Relaxed structures from a DFT study of a free-standing (100) film of 6 cation layers cut from polar orthorhombic (Pca21) Hf0.5Zr0.5O2; polar axis c, Hf and Zr in alternate planes, with 4 H2O taken up on each face per 26 Å² cell

They can include metastable forms, forms that only their symmetry keeps from distorting, and reference structures, such as a clean host or a free molecule. Many lattices were held, and may come from another functional. Learned potentials proposed many of the starting structures, and made any amorphous part.

A film (16 H, 6 Hf, 32 O and 6 Zr atoms), relaxed in r2SCAN+rVV10:
60
Lattice="5.0387 0 0 0 5.0614 0 0 0 35.3" pbc="T T F"
H 1.239 0.867 7.022
H 3.774 1.182 6.987
O 2.857 1.231 7.325
O 0.349 0.697 7.393
H 0.355 4.815 7.716
H 2.883 0.563 8.054
H 0.344 2.677 8.298
H 2.683 2.196 8.752
O 0.323 3.516 8.778
H 0.489 0.774 9.275
H 3.713 4.22 9.341
O 3.02 4.862 9.606
O 2.618 2.348 9.721
O 0.453 0.627 10.241
Zr 1.338 3.708 10.628
Hf 3.641 1.165 11.111
O 4.676 3.028 11.53
O 2.27 4.957 12.136
O 2.331 2.42 12.278
O 4.676 0.482 12.796
Zr 3.696 3.689 13.327
Hf 1.353 1.154 13.674
O 0.37 2.985 14.174
O 2.721 4.958 14.741
O 2.716 2.409 14.901
O 0.348 0.463 15.415
Zr 1.339 3.677 15.956
Hf 3.682 1.144 16.294
O 4.661 2.977 16.799
O 2.319 4.948 17.362
O 2.314 2.4 17.524
O 4.688 0.456 18.041
Zr 3.693 3.669 18.581
Hf 1.354 1.136 18.918
O 0.376 2.97 19.423
O 2.711 4.939 19.987
O 2.727 2.391 20.141
O 0.342 0.451 20.669
Zr 1.335 3.663 21.196
Hf 3.683 1.131 21.55
O 4.639 2.974 22.044
O 2.327 4.94 22.612
O 2.253 2.377 22.727
O 4.688 0.482 23.333
Zr 3.627 3.654 23.766
Hf 1.356 1.156 24.231
O 0.465 3.089 24.59
O 2.978 2.286 25.249
O 2.559 4.823 25.168
H 0.563 3.289 25.538
H 3.674 1.679 25.567
O 0.321 0.979 26.097
H 2.625 4.639 26.123
H 0.361 0.126 26.544
H 0.407 2.246 27.035
O 0.397 3.191 27.408
H 1.295 3.391 27.726
H 3.867 3.827 27.781
O 2.977 4.247 27.866
H 3.128 0.023 28.313
